DFT results

r2SCAN+rVV10 predicts that C10H8Br2N2Zn (No. 15) has a ΔE(VB1–VB2) of 0.00 eV.
r2SCAN+U gives the calcium nickel oxide Ca4NiO6 (No. 167) a ΔE(VB1–VB2) of 0.00 eV.
r2SCAN+rVV10 predicts that RbSrAs (P4/nmm) has a ΔE(VB1–VB2) of 0.00 eV.
DFT (r2SCAN) predicts that ZnTeO3 (Pnma) has a ΔE(VB1–VB2) of 0.23 eV.